According to PBE, a (001) film of NiAs2 (about 9 Å thick, with Pd for the outermost Ni) has a density of states within about 0.2 eV of the Fermi energy of 0.500 states/eV per atom.

At the LDA level, a 2D sheet of PdNb2S6 [C2/m] (2 monolayers) shows a density of states within about 0.2 eV of the Fermi energy of 0.166 states/eV per atom.

At the r2SCAN level, a (11-20) slab of AuCuSnBi [P3m1] (8.7 Å slab) shows a density of states within about 0.2 eV of the Fermi energy of 0.412 states/eV per atom.

At the PBE level, a (100)-oriented film of PdNi (approx. thickness: 13 Å, orientation: {111} (parent cubic basis)) shows a density of states within about 0.2 eV of the Fermi energy of 1.539 states/eV per atom, a spin polarization near the Fermi level of -77.98 % and a max. atomic spin moment ms of 0.893 μB.

At the PBE+D3(BJ) level, the (11-20) surface of Li4Ag2PbBi [R3m] (7.1 Å film) (remark: doubtful) shows a density of states within about 0.2 eV of the Fermi energy of 0.390 states/eV per atom.

According to PBEsol, a (0001) slab of BaSn3 [P6_3/mmc] (5.4 Å slab) (remark: doubtful) has a density of states within about 0.2 eV of the Fermi energy of 0.513 states/eV per atom.

According to PBE+U, cupric oxide [P4_2/mmc] has a density of states within about 0.2 eV of the Fermi energy of 0.505 states/eV per atom and an average Fermi velocity of 3.402 10⁵ m/s.

At the PBEsol level, a (10-11) slab of GST124 [R-3m] (3.7 Å slab) shows a density of states within about 0.2 eV of the Fermi energy of 0.504 states/eV per atom.

According to PBE, a (110) slab of B2 LuAu (15.0 Å slab) has a density of states within about 0.2 eV of the Fermi energy of 0.626 states/eV per atom.

At the r2SCAN+rVV10 level, a 2D sheet of orthorhombic tungsten ditelluride (1L) shows a density of states within about 0.2 eV of the Fermi energy of 0.149 states/eV per atom.

At the PBEsol level, AgCu2Sn2 [C2/m] shows a density of states within about 0.2 eV of the Fermi energy of 0.334 states/eV per atom.

According to LDA, a 2D sheet of HfPtSe3Te [Pm] (1L) has a density of states within about 0.2 eV of the Fermi energy of 0.258 states/eV per atom.

At the PBE+D3 level, diamond-cubic germanium shows a density of states within about 0.2 eV of the Fermi energy of 0.016 states/eV per atom.

According to SCC-DFTB (tight binding), a (111) slab of silver [Fm-3m] (4.7 Å slab) has a density of states within about 0.2 eV of the Fermi energy of 0.346 states/eV per atom.

According to PBEsol, a (111) slab of L12 NbRu3 (9.0 Å slab) has a density of states within about 0.2 eV of the Fermi energy of 1.055 states/eV per atom.

At the PBEsol level, a (11-20) slab of RuIr [P-6m2] (5.4 Å slab) shows a density of states within about 0.2 eV of the Fermi energy of 1.590 states/eV per atom.

At the PBE level, a (100) film of NiGe (about 8 Å thick, with Si for the outermost Ge) (remark: doubtful) shows a density of states within about 0.2 eV of the Fermi energy of 0.584 states/eV per atom.

According to LDA, a (100)-oriented film of WMoSi4 (approximately 8 Å in thickness, {001}-oriented in the parent tetragonal frame, aluminum in place of the outermost silicon) has a density of states within about 0.2 eV of the Fermi energy of 0.785 states/eV per atom.

According to PBEsol, the (110) surface of NiCu3 [Pmmm] (8.3 Å film) (remark: doubtful) has a density of states within about 0.2 eV of the Fermi energy of 0.625 states/eV per atom.

According to PBEsol, a (0001) slab of tantalum digermanide [P6_222] (11.2 Å slab) (remark: doubtful: the cell's symmetry or starting geometry may have kept it from a lower structure) has a density of states within about 0.2 eV of the Fermi energy of 0.707 states/eV per atom.

According to RPBE, the (11-20) surface of hcp Pt [P63/mmc] (6.9 Å film) has a density of states within about 0.2 eV of the Fermi energy of 1.673 states/eV per atom.

According to PBE, a (101) slab of manganese distannide [I4/mcm] (10.3 Å slab) has a density of states within about 0.2 eV of the Fermi energy of 0.580 states/eV per atom, a spin polarization near the Fermi level of -25.01 % and a max. atomic spin moment ms of 3.383 μB.

According to LDA (VWN), the (010) surface of VWSi4 [Cmmm] (3.9 Å film) has a density of states within about 0.2 eV of the Fermi energy of 1.207 states/eV per atom.

According to PBE, a (11-20) slab of tantalum monosulfide [P-6m2] (4.9 Å slab) (remark: doubtful) has a density of states within about 0.2 eV of the Fermi energy of 0.175 states/eV per atom.

According to PBE+D3(BJ), CdSnTe3 [R3m] has a density of states within about 0.2 eV of the Fermi energy of 0.564 states/eV per atom.

According to PBE+rVV10L, the (111) surface of bcc Fe [Im-3m] (5.6 Å film) has a density of states within about 0.2 eV of the Fermi energy of 1.466 states/eV per atom, a spin polarization near the Fermi level of -10.35 % and a max. atomic spin moment ms of 2.784 μB.

At the LDA level, a (001) slab of Ru2Al3 [I4/mmm] (7.1 Å slab) (remark: doubtful) shows a density of states within about 0.2 eV of the Fermi energy of 0.218 states/eV per atom.

According to r2SCAN, HfNbCN [R3m] has a density of states within about 0.2 eV of the Fermi energy of 0.328 states/eV per atom and an average Fermi velocity of 6.679 10⁵ m/s.

According to LDA, hexagonal Ni3Sn (remark: doubtful) has a density of states within about 0.2 eV of the Fermi energy of 0.596 states/eV per atom.

At the r2SCAN level, a (110) slab of CoRuAl2 [P4/mmm] (10.3 Å slab) shows a density of states within about 0.2 eV of the Fermi energy of 0.664 states/eV per atom.

At the PBEsol level, CaBi2 [Cmcm] (remark: doubtful) shows a density of states within about 0.2 eV of the Fermi energy of 0.396 states/eV per atom.

At the PBEsol level, the (001) surface of Co [Fm-3m] (20.8 Å film) shows a density of states within about 0.2 eV of the Fermi energy of 1.159 states/eV per atom, a spin polarization near the Fermi level of -73.97 % and a max. atomic spin moment ms of 1.802 μB.